Within GGA-PBEsol, AgCaAs [I4/mmm] (lattice fixed to that of CaLiAs) is found to have a calculated electronic band gap of 0.00 eV.

Within HSE, CdMnIn$_2$F$_6$ [Fm$\bar{3}$m] (remark: not the ground state) is found to have a calculated electronic band gap of 3.31 eV.

Within r²SCAN+rVV10, C2H2O4 [P21/c] (at 2 GPa) is found to have a calculated electronic band gap of 3.62 eV.

Within HSE, Ni$_2$As [P4/nmm] is found to have a calculated electronic band gap of 0.00 eV.

Experiment gives unstrained MgTe (zincblende, F-43m) a band gap of 3.4 eV (direct, low temperature). zinc-blende MgTe ((001) biaxial strain, ε = +1.6%) was studied in optB88-vdW, where its calculated electronic band gap equals 2.33 eV.

PtRhRuW [Pmmm] (lattice fixed to that of NbRuRhPt) was studied in HSE, where its calculated electronic band gap equals 0.00 eV.

LuKO$_2$ [P6$_3$/mmc] was studied in PBEsol0, where its calculated electronic band gap equals 6.01 eV.

Within HSE, Mo$_2$Ti$_2$CN [Imm2] is found to have a calculated electronic band gap of 0.00 eV.

Within HSE, WGe$_2$ [I4/mmm] (+0.75% uniaxial deformation along [100]) is found to have a calculated electronic band gap of 0.00 eV.

cubic antiperovskite SnSr$_3$O (ε = +1.6% along [001], all other strain components zero) was studied in HSE, where its calculated electronic band gap equals 0.17 eV.

Ca2Au2CoNiP4 [C222] was studied in GGA-PBEsol (remark: doubtful: the cell isn't fully relaxed), where its calculated electronic band gap equals 0.00 eV.

FeVP [P6$_3$/mmc] was studied in r²SCAN, where its calculated electronic band gap equals 0.00 eV.

Within MVS, CuSnO2 [P63/mmc] is found to have a calculated electronic band gap of 0.00 eV.

Na3AuTe2 [R-3c] was studied in HSE, where its calculated electronic band gap equals 2.73 eV.

InBP$_2$ [R3m] (ε = +2.4% along [1$\bar{1}$00], all other strain components zero) was studied in HSE, where its calculated electronic band gap equals 0.65 eV.

Within HSEsol, BiBa$_4$Te$_2$Br [I4/mmm] is found to have a calculated electronic band gap of 0.93 eV.

Cl [Cmce] (pressurized to 4 GPa) was studied in HSE06+D3, where its calculated electronic band gap equals 4.16 eV.

CaPd2AgZn2 [P-3m1] was studied in r²SCAN, where its calculated electronic band gap equals 0.00 eV.

RbIF [I4/mmm] was studied in HISS, where its calculated electronic band gap equals 2.97 eV.

Within HSE, Pd$_2$ZrSr [P4/mmm] ((001) biaxial strain, ε = -0.5%) is found to have a calculated electronic band gap of 0.00 eV.

Mg$_4$SrO$_5$ [C2/m] was studied in r²SCAN, where its calculated electronic band gap equals 4.19 eV.

Ga$_3$In$_3$Sb$_2$P$_4$ [Cm] ((001) biaxial strain, ε = +1.6%) was studied in r²SCAN+SOC, where its calculated electronic band gap equals 0.32 eV.

AlZnSbTe [R3m] (-2% uniaxial deformation along [1$\bar{1}$00]) was studied in LC-ωPBE, where its calculated electronic band gap equals 6.19 eV.

Experimentally, unstrained GaCuTe2 (chalcopyrite, I-42d) has a band gap of 1.18 eV. chalcopyrite GaCuTe$_2$ (ε = +3% along [100], all other strain components zero) was studied in HSE, where its calculated electronic band gap equals 1.18 eV.